r²SCANh gives V3CaO8 [C2/m, #12] a theoretical Eg of 1.72 eV. r²SCAN+U gives FePtO4 [Cmmm] (remark: without scattering by electrons or spins; metallic, and in good metals electrons carry most of the heat; the lattice part leaves out scattering by electrons, so may be too high) a lattice thermal conductivity along the a axis at room temperature from the Boltzmann transport equation with r2SCAN+U of 32.02 W/m·K, a κ_lat,b (300 K, BTE, r²SCAN+U) of 18.01 W/m·K, a c-axis lattice thermal conductivity at room temperature from the Boltzmann transport equation with r2SCAN+U of 68.23 W/m·K, a lattice thermal conductivity along the most conductive direction at room temperature (BTE, r2SCAN+U) of 68.23 W/m·K and an average lattice thermal conductivity of the isotopically pure crystal at room temperature (BTE, r2SCAN+U) of 39.70 W/m·K. the bands' velocities (r²SCAN, with PBEsol's spin-orbit correction) predicts that AlIrY [Pnma, #62] has an unscreened plasma frequency ωp from the r²SCAN functional of 3.01 eV. r2SCAN gives the (10-13) surface of Sc4TlS3 [P6_3/mmc, #194] a surface energy γ of 1.00 J/m2. rev-vdW-DF2 gives Cs4O [I4_1/amd, #141] a D_calc of 2.36 g/cm³, an energy relative to the most stable decomposition products of 37 meV per atom and an electronic DOS g(EF) of 0.60 per eV per atom. strained cells' stresses (r²SCAN) gives zinc-blende CdS [F-43m] a longitudinal elastic constant cl (input to AMSET) of 83 GPa. rev-vdW-DF2 gives Ca2Ga2Br [P63/mmc] a mean atomic volume of 25.2 Å³/atom. the Boltzmann equation for a metal (on r²SCAN's electron-phonon coupling, with PBEsol's spin-orbit correction) gives Sc2GeTe [R-3m, #166] an electron λ_mfp (300 K, r2SCAN, any SOC correction applied) of 24.3 nm, a ρph(300 K) from r2SCAN with any SOC correction of 25.45 micro-ohm cm, an electrical resistivity of a square nanowire 8 nm wide at room temperature (r2SCAN, with any SOC correction) of 92.4 micro-ohm cm, a τ_Drude(300 K) of 42.3 fs, a ρ_max/ρ_min over directions (r2SCAN, SOC-corrected where applicable) of 1.11 and a r2SCAN electron-phonon resistivity at room temperature in the lowest-resistivity direction, including any SOC correction of 24.59 micro-ohm cm. r2SCAN predicts that the (01-12) surface of LuInO3 [R-3] has a surface energy γ of 1.30 J/m2. r2SCAN gives SnGe2Si [I-42d, #122] a heat of formation of 0.04 eV/atom. r²SCAN+U predicts that W2Y2O7 [C2/m, #12] has a theoretical Eg of 1.42 eV. r²SCAN+rVV10 predicts that SnPbCa2Te4 [I-4m2, #119] has a theoretical Eg of 1.11 eV. r²SCAN+rVV10 gives PbSi3 [P-4m2] a magnetization M of 0.00 μB/atom. r2SCAN predicts that GaCaGe [P6_3/mmc, #194] has a resistivity ρ at 300 K of 107.7 micro-ohm cm. r²SCAN+rVV10 gives the (111) surface of MoP2 [Cmc2_1, #36] a surface energy γ of 1.93 J/m2. r2SCAN predicts that the (10-1) surface of TaBiCaO5 [P2_1, #4] has a surface energy γ of 0.73 J/m2.